Computed values

Crystal; Symmetry; System; Method; Remark; Result; measured
Na4HF3; Pm-3m, No. 221; -; PET-MAD-S 1.6 (machine-learned potential); -; θ_D from the mean sound velocity 503.4 K; -
TiSnS2Se2; P3m1, No. 156; Sn-site Bi, 1 of 4 replaced; optB88-vdW; -; density of states within about 0.4 eV of the Fermi energy 0.249 states/eV per atom; -
Li2AgF4 (lithium silver fluoride); C2/c, No. 15; -; DFT-PBE; doubtful: the average over energy may be far from the value at the Fermi level itself, and can even change the other way; density of states within about 0.4 eV of the Fermi energy 0.378 states/eV per atom; -
YTaO4 (yttrium tantalum oxide); P21, No. 4; -; DFT-PBE; -; hole effective mass (harmonic mean over directions) 1.810 m_e; -
TaMoS3Te; P3m1, No. 156; -; RPBE; doubtful; density of states within about 0.4 eV of the Fermi energy 0.373 states/eV per atom; -
corundum (Al2O3); -; (10-11) face, film thickness 7.9 Å; HSE06@PBE; -; theoretical band gap 5.50 eV; bulk Al2O3 (hR10, R-3c): band gap 8.7 eV (ceramic, >99% purity)
Y2BiO2; I4/mmm; (100) surface, 5.8 Å film; DFT-PBE; -; theoretical band gap 0.00 eV; bulk Y2BiO2 (I4/mmm): band gap 0 eV (a metal, no gap)
C54 TiSi2; Fddd; (010) surface, 10.2 Å film; DFT (LDA); -; workfunction 4.83 eV; TiSi2 (Fddd): work function 3.95 eV
MoRuSi; F-43m; -; DFT-PBEsol; -; "density of states within about 0.2 eV of the Fermi energy 0.176 states/eV per atom; mean magnitude of the group velocity on the Fermi surface 3.645 10⁵ m/s"; -
zinc-blende SnC(110) surface; -; hydrogen-terminated film, 8.9 Å thick; DFT-r2SCAN; -; E_vac − E_VBM 4.66 eV; -
Ca2Si3C; R32; Cl substituting for C, 1 in 4; DFT-PBE; -; substitution energy -1.73 eV; -
intermetallic Ru5Pt3; C2, No. 5; Pt-site Au (site 1 of 2), dopant: Au, 16.7%; DFT-PBE; -; density of states within about 0.4 eV of the Fermi energy 1.054 states/eV per atom; -